Compound & Case & Functional & dNN(Cl–Zr) at q = +1 [angstrom] & Displacement of Cl from the lattice site in charge state +1 [angstrom] & dNN(Cl–Zr) at q = 0 [angstrom] & Displacement of Cl from the lattice site in charge state 0 [angstrom] & dNN(Cl–Zr) at q = -1 [angstrom] & Displacement of Cl from the lattice site in charge state -1 [angstrom] \\
\hline
baddeleyite (zirconium(IV) oxide) & Cl-on-O substitution (Cl_O), substitutional on Wyckoff letter e (multiplicity 4), CN(Zr) = 3, CN(O) = 1, overall mean neighbour distance 2.21 Å & DD-RSH-CAM & 2.43 & 0.68 & 2.40 & 0.85 & 2.41 & 1.01 \\